Task: estimate the r²SCAN molecular dynamics result for one impact of a neutral 50 eV Xe atom on chlorine-terminated silicon (100) in the 2×1 reconstruction (one Cl at each end of every dimer) (polar angle 0°, aim 0.1 Å from highest Si, trajectory clearing Cl at 1.9 Å above the top by 0.75 Å and Si at the top by 0.10 Å, T_slab = 0 K, depth origin at the host's highest atom, positive downward) (remark: one trajectory, not a mean).
Answer: substrate kinetic energy Ek at 1.3 fs 0.00 eV, substrate kinetic energy Ek at 8.9 fs 0.00 eV, substrate kinetic energy Ek at 16.5 fs 0.01 eV, substrate kinetic energy Ek at 24.2 fs 0.41 eV, substrate kinetic energy Ek at 32.7 fs 6.17 eV and substrate kinetic energy Ek at 43.6 fs 22.53 eV